Computed values

## cubic Ir (iridium) [Fm-3m], Cl occupying an off-center position inside the Ir vacancy, periodic simulation cell of 108 sites
DFT-r2SCAN results
Bader charge of Cl: -0.29 e
shortest Cl-Ir distance: 2.35 Å
displacement of Cl off the lattice site: 0.58 Å
coordination number of Cl: 3
relaxation volume: 3.8 Å³
lowest principal value of the elastic dipole tensor: 6.3 eV

## amorphous HfO2 with 6.7 F per nm², Cl atom (in Cl5Si2; bonded to Si; one of 4 alike) of reacted Si2Cl6 (split into Cl5FSi2 (with F from the slab, on Hf) and Cl (on Hf)), coverage 0.84 per nm²
r2SCAN on r2SCAN+rVV10 geometries results
remark: one small patch, and a learned potential made the glass; the surface is metastable, as it has a lower form; other products may be lower
Bader charge of Cl (ground state): -0.72 e
Bader charge of Cl (with the core hole, counting its charge): 0.02 e
adsorbate's gain of Bader electrons with the core hole (which overstates the charge transfer): 0.08
range of the initial-state Cl 2p3/2 shifts over the like atoms (highest less lowest): 0.19 eV

## amorphous Al2O3 with 7.2 F per nm², Cl atom (bonded to Cl, and to Al of the surface) of intact adsorbed Cl2, coverage 0.90 per nm²
r2SCAN on r2SCAN+rVV10 geometries results
remark: one small patch, and a learned potential made the glass; the surface is metastable, as it has a lower form; less sure, as electrons probably drifted into a level that the hole pulls down
Bader charge of Cl (with the core hole, counting its charge): 0.35 e
adsorbate's gain of Bader electrons with the core hole (which overstates the charge transfer): 0.32